{"formula": "an O vacancy with added H near the interface of Si4O5N2 on Si(001)", "case": "1.5 Å into the amorphous Si4O5N2 from interface 1", "xc": "HSE06", "remark": "one site in one model; the passivant doesn't stay bonded at the defect; not checked against measurements", "binding energy (positive if bound) relative to interstitial H 4.3 Å into the amorphous Si4O5N2 (Fermi level at the VBM of Si) [eV]": 0.89, "binding energy (positive if bound) relative to interstitial H 4.3 Å into the amorphous Si4O5N2 (Fermi level at mid-gap of Si) [eV]": 0.89, "binding energy (positive if bound) relative to interstitial H 4.3 Å into the amorphous Si4O5N2 (Fermi level at the CBM of Si) [eV]": 0.75}